Computed values

A surface Mo atom (bonded to O and 10 Mo, and to 2 Si of the adsorbate; 1.0 Å below the adsorbate-free surface's top heavy atom) beside intact adsorbed Si2H6 on p(2×1)-O/Mo(110) (0.5 ML, threefold hollow) (adsorbed at an areal density of 0.89/nm²) was studied in r²SCAN+rVV10 (remark: partly dissociated, with a bond stretched by over 18%), where its interatomic distance between bonded Mo and O atoms equals 2.14 Å, its shortest Mo–Mo bond length equals 2.65 Å, its longest Mo–Mo bond length equals 3.31 Å, its length of the shortest molybdenum–silicon bond to the adsorbate equals 2.56 Å and its longest surface–adsorbate Mo–Si bond equals 2.63 Å.